Computed values

We ran PBEsol on Ni3InSn2 (P6/mmm) and found that its density of states within about 0.2 eV of the Fermi level is 0.355 states/eV per atom, its shear modulus (Hill average) is 58.70 GPa, its Young's modulus (Hill average) is 152.6 GPa, its elastic constant C11 is 200.6 GPa, its elastic constant C12 is 99.27 GPa and its elastic constant C13 is 74.35 GPa.
We ran r²SCAN on TiMnCoGa (F-43m) ((001)-plane biaxial strain: -2.4%, cell clamped out of plane) (remark: doubtful) and found that its density of states within about 0.2 eV of the Fermi level is 0.965 states/eV per atom, its mean Fermi velocity is 2.121 10⁵ m/s, its spin polarisation near the Fermi level is -43.09 %, its largest spin moment on one atom is 3.275 μB, its energy relative to the unstrained cell is 15.98 meV/atom and its mean in-plane stress, positive in tension is -7.121 GPa.
We ran PBEsol on AgAu2Pb (Cmc2_1) (-0.75% isotropic strain within the (100) plane) (remark: doubtful) and found that its density of states within about 0.2 eV of the Fermi level is 0.373 states/eV per atom.
We ran PBEsol+SOC on VMnFe4 (F-43m) (remark: doubtful) and found that its density of states within about 0.2 eV of the Fermi level is 0.877 states/eV per atom, its largest spin moment on one atom is 3.482 μB and its largest orbital moment on one atom, in size is 0.042 μB.
We ran LAK on TiPtTe4 (P2/m) (under an applied pressure of 1 GPa) and found that its density of states within about 0.2 eV of the Fermi level is 0.482 states/eV per atom.
When Ti2GeN (P6_3/mmc) is calculated with LDA, the density of states within about 0.2 eV of the Fermi level is 0.544 states/eV per atom.
We ran HSE06 on FeSi-type PtAl (uniaxial strain ∥ [001]: -1.6%) and found that its density of states within about 0.2 eV of the Fermi level is 0.150 states/eV per atom, its energy relative to the unstrained cell is 2.615 meV/atom and its uniaxial stress, positive in tension is -3.863 GPa.
When Ba2Rh2Zn (Immm) is calculated with LDA, the density of states within about 0.2 eV of the Fermi level is 0.390 states/eV per atom.